At the SevenNet-0 (machine-learned potential) level, a neutral P-on-Sc antisite defect (15-fold site) in Sc2Ni12P7 (space group P-6) (42-atom supercell, elemental reference states) shows an E_form of 4.13 eV. At the r²SCAN level, a neutral P-on-In antisite defect (site 2 of 4) in ordered In0.5Ga0.5P0.25As0.75 (space group Pm) (32-atom supercell, elemental reference states) (remark: doubtful) shows an E_form of 2.42 eV.